Calculated properties

compound  symmetry  case  theory  remark  result
BSe  P-3m1  -  LDA+SOC  -  theoretical band gap 1.83 eV
RbLiH2BrCl3  P1  -  HSE06  -  energy of formation -1.21 eV/atom
Pb6Sn2Se7Te  No. 6  V_Se^{0} center (site 1 of 7), 32-site supercell  PBEsol  -  theoretical gap between filled and empty levels 0.000 eV; theoretical widest gap near the Fermi level 0.282 eV
Co4Al3Ge  No. 47  Ge_Al^{0} center (next to 6 Al and 8 Co), 32-site supercell  HSEsol  -  density of states within about 0.4 eV of the Fermi level 0.262 states/eV per atom; spin polarisation near the Fermi level 8.27 %; net spin moment of the cell 10.86 μB; largest spin moment on one atom 0.910 μB
K2CaCdSb2  P-4m2  In substituting for Cd, 1 in 4  HSE06  -  theoretical widest gap near the Fermi level 0.860 eV; theoretical gap between filled and empty levels 0.000 eV
Al2WO6  P-31m  (11-20) surface, 9.5 Å film  revTPSS  -  electron affinity 4.79 eV
NiCuAl2  No. 123  (110) surface plane, 6.1 Å thick film  r2SCAN  -  surface energy 1.47 J/m2
L21 TiCu2Al  -  Na_Cu center, on 1 of 16 sublattice sites  r2SCAN  -  lattice constant a 6.020 Å; mean distance from the doped site to its 8 nearest neighbours 2.699 Å; change in volume per atom 1.996 %
Y2OIBr  No. 12  -  r2SCAN-L  doubtful: it includes the strain energy of another functional's geometry  energy of mixing from Y2OBr2 and Y2OI2 in the C2/m structure -2.261 meV/atom
TiTa2Ge6  -  (001)-cut slab, ~14 Å thick ({0001} of the parent hexagonal lattice), outermost Ta replaced by Zr  r2SCAN  -  density of states within about 0.2 eV of the Fermi level 0.433 states/eV per atom
Y2AuCu4Ga3  No. 115  V_Ga^{0} center (5-fold site), 30 atoms per supercell, pure elements as reference  r2SCAN  -  defect formation energy 1.46 eV
Mg3PtPd  No. 63  -  PET-MAD-S 1.6 (machine-learned potential)  -  energy of formation -0.69 eV/atom
1T-NbS2  No. 164  -  vdW-DF-C09  -  density of states within about 0.4 eV of the Fermi level 0.503 states/eV per atom
La2YIn3Se5S  No. 1  -  HSE06  -  energy of formation -1.52 eV/atom
TaMo  P4mm  (110) surface, 6.8 Å film  r2SCAN  -  mean distance to the nearest neighbour 2.714 Å; distance between the film's outermost nuclei 4.505 Å; shortest distance between two atoms 2.660 Å
cubic Laves phase NbCr2  -  Pt_Nb center, on 1 of 8 sublattice sites  vdW-DF-cx  -  density of states within about 0.4 eV of the Fermi level 1.103 states/eV per atom